Computed values

| crystal | case | method | remark | result |
|---|---|---|---|---|
| surface reaction CNH2_ads → CNH_ads + H_ads on CoAl(110), Al/Co termination | - | rev-vdW-DF2 | this method missed its lab check | E_TS − E_IS, with the adsorbed reactant as initial state 1.42 eV |
| gas-phase ion-pair formation e⁻ + SiCpH3 → SiCpH2⁺ + H⁻ + e⁻ | - | B2GP-PLYP-D3(BJ)//ωB97X-D3(BJ) | not checked against measurements | thermochemical threshold at 0 K 9.37 eV |
| conversion of adsorbed MoF6 and adsorbed aluminum into adsorbed MoF5 and adsorbed AlF on Mo(110) | - | harmonic transition-state theory on r2SCAN+rVV10//rev-vdW-DF2 | the same calculation in rev-vdW-DF2 missed its lab check on barriers; an adsorbed state has a lower form, perhaps behind a barrier; the barrier may be too low, as DFT didn't follow the whole path | 200 °C forward rate constant per site at unit coverages, log10(k/s⁻¹) 9.9; 300 °C forward rate constant per site at unit coverages, log10(k/s⁻¹) 10.4; 400 °C forward rate constant per site at unit coverages, log10(k/s⁻¹) 10.8 |
| beta-Ga2O3 | defect pair of N on the O site and N on the O site (N_O–N_O), charge +1, spin 1/2, on the O site with 3 Ga at a mean 1.87 Å and the O site with 3 Ga at a mean 1.87 Å, about C2h symmetry, nucleus: O with 4 Ga at 1.87 to 2.08 Å, 2.7 Å from the atom with the most spin, mean of 4 alike | DD-PBE0 on HSE06 geometries | this charge is never the stable one | isotropic part of the ¹⁷O hyperfine tensor 2.10 MHz; anisotropic ¹⁷O hyperfine coupling constant b (A∥ = a + 2b) -3.76 MHz; e²qQ/h for ¹⁷O -2.35 MHz; net spin within the atom's Voronoi cell 0.018 electrons |
| gaseous GeH2Br⁺ | singlet, cation of: bromogermyl radical | ωB97X-D3(BJ) | - | center–ligand internuclear distance R(Ge–H) 1.517 Å; Ge–Br distance 2.178 Å; smallest angle between Ge–Br and Ge–H bonds at the same Ge atom 117 deg; θ_max(Br–Ge–H) 118 deg; angle H-Ge-H 125 deg |
| gas-phase reaction TaF2Cl3 → TaFCl3 + F | - | a collision-limit estimate on r2SCAN-D4//PBE0-D3(BJ) | not checked against measurements | log10 of the upper limit to the high-pressure-limit rate constant (s⁻¹) at 200 °C -42.4; log10 of the upper limit to the high-pressure-limit rate constant (s⁻¹) at 300 °C -31.8; log10 of the upper limit to the high-pressure-limit rate constant (s⁻¹) at 400 °C -24.4 |
| hydroxylated m-HfO2(-111) with 2.3 terminal and 2.3 bridging OH groups per nm² | band of the bend of OH bonded to two Hf (the higher in wavenumber of 2 such; 3 modes per cell) at the reacting site before the step O-H* + HfI4 → O-HfI3* + HI, 1.3 nm² surface cell | r2SCAN+rVV10 | such values missed their lab check in r2SCAN+rVV10 | intensity-weighted average harmonic wavenumber 1087 cm⁻¹; vibrational wavenumber in the harmonic approximation with hydrogen exchanged for deuterium 788 cm⁻¹ |
| W(110) with adsorbed WO2F2 | - | detailed balance with unit sticking on r2SCAN+rVV10//rev-vdW-DF2 | the same calculation in rev-vdW-DF2 missed its lab check on binding energies | base-10 logarithm of the desorption rate constant in s⁻¹ at 200 °C -27.9; base-10 logarithm of the desorption rate constant in s⁻¹ at 300 °C -20.0; base-10 logarithm of the desorption rate constant in s⁻¹ at 400 °C -14.4 |